DFT results

## wurtzite AlN (P63mc), Ge on Al's site next to Mg on Al's site, charge -1, spin 1/2, about C1 symmetry, nucleus: N with 3 Al at 1.87 to 1.89 Å and 1 Ge at 2.00 Å, 2.0 Å from the atom with the most spin
DFT-HSE06 results
remark: this charge is never the stable one
principal ¹⁴N hyperfine value (smallest in size): 65.2 MHz
principal ¹⁴N hyperfine value (middle in size): 65.5 MHz
principal ¹⁴N hyperfine value (largest in size): 81.2 MHz
core-polarization part of the isotropic ¹⁴N hyperfine coupling: -4.10 MHz

## β-Si3N4 (P63/m), Al on Si's site next to Si on N's site, charge +1, spin 1/2, on the N site with 3 Si at a mean 1.73 Å, about C1 symmetry, nucleus: N with 3 Si at 1.72 to 1.73 Å, 3.09 Å from the atom with the most spin
DFT-HSE06 results
remark: this charge is never the stable one
principal ¹⁴N hyperfine value (smallest in size): 8.46 MHz
principal ¹⁴N hyperfine value (middle in size): 8.58 MHz
principal ¹⁴N hyperfine value (largest in size): 15.0 MHz
core-polarization part of the isotropic ¹⁴N hyperfine coupling: -1.96 MHz